Calculated properties

- Sm2O2Se(01-11) [P-3m1] deposited on HgCdTe2(100) [P-4m2] [zincblende (110)]: r²SCAN+rVV10 with HSE06 band edges (remark: 4f levels left out) valence offset (film less substrate) -0.76 eV, conduction offset (film less substrate) 1.78 eV
- Ge3N4(10-10) [P31c] deposited on CsPbF3(110) [Pm-3m]: r²SCAN+rVV10 with HSE06 band edges valence offset (film less substrate) -0.62 eV
- CdGeAs2(110) [I-42d] deposited on InGaP2(112) [P-4m2] [zincblende (110)]: r²SCAN+rVV10 (remark: not checked against measurements) valence offset (film less substrate) 0.37 eV, conduction offset (film less substrate) -0.89 eV
- Ag2SiO3(001) [P2_12_12_1] deposited on K2PtCl4(001) [P4/mmm]: r²SCAN+rVV10 with HSE06 band edges valence offset (film less substrate) 0.61 eV, conduction offset (film less substrate) -0.44 eV
- CuGaSe2(101) [I-42d] deposited on MgGeP2(101) [I-42d], coincidence cell 2: hybrid DFT (HSE06) (remark: this method missed its lab check) valence offset (film less substrate) -0.10 eV, conduction offset (film less substrate) -0.81 eV
- SrO2(001) [I4/mmm] deposited on BaNiF6(10-10) [R-3m]: r²SCAN+rVV10 with HSE06 band edges valence offset (film less substrate) 2.48 eV, conduction offset (film less substrate) 3.21 eV
- PbCl2(100) [Pnma] deposited on LiH(100) [Fm-3m]: r²SCAN+rVV10 with HSE06 band edges valence offset (film less substrate) -3.45 eV
- PtS(101) [P4_2/mmc] deposited on HfS3(001) [P2_1/m]: r²SCAN+rVV10 with HSE06 band edges valence offset (film less substrate) 1.41 eV, conduction offset (film less substrate) 1.04 eV
- La2O3(110) [Ia-3] deposited on Sc2Se3(001) [Fddd]: r²SCAN+rVV10 with HSE06 band edges valence offset (film less substrate) -1.74 eV, conduction offset (film less substrate) 1.92 eV
- WSe2(0001) [P6_3/mmc] deposited on Rb2S(111) [Fm-3m]: r²SCAN+rVV10 with HSE06 band edges valence offset (film less substrate) -0.32 eV, conduction offset (film less substrate) -1.86 eV
- CdSe(110) [F-43m] deposited on InAs(110) [F-43m], coincidence cell 2: hybrid DFT (HSE06) (remark: this method missed its lab check) valence offset (film less substrate) -0.92 eV, conduction offset (film less substrate) 0.18 eV
- RaF2(110) [Fm-3m] deposited on Si3N4(10-10) [P31c]: r²SCAN+rVV10 with HSE06 band edges valence offset (film less substrate) -6.55 eV, conduction offset (film less substrate) -4.89 eV